Formula; Space group; System; Method; Remark; Result
KMgCdInSe2S2; C2, #5; -; r²SCAN; -; formation enthalpy -1.08 eV atom⁻¹
TiNbAlN; P-6m2, #187; -; GGA-PBEsol; without LO-TO splitting; highest optical phonon frequency at Γ 589 cm⁻¹
MoCdInF6; P312, #149; -; HISS; -; magnetic moment per atom 0.33 μB per atom
CaCdZn2S4; Amm2, #38; +0.75% axial strain in the [100] direction; r2SCANh; -; computed lowest direct bandgap 2.812 eV
CrTiSi3C5; P3m1; +0.5% biaxial strain in the (0001) plane; DFT-LDA; -; volume per atom 10.9 Å^3/atom
GdTeSe2O; P4/nmm, #129; [100]–[001] shear strain: +1.2%; HSE; -; computed band gap Eg 0.00 eV
Sr4SeS5; Cm; -; GGA-PBEsol; without LO-TO splitting; highest optical phonon frequency at Γ 385 cm⁻¹
PbGeTe4; I422, #97; +1% equibiaxial strain in (001), other strain components zero; DFT-LDA; without LO-TO splitting; highest optical phonon frequency at Γ 160 cm⁻¹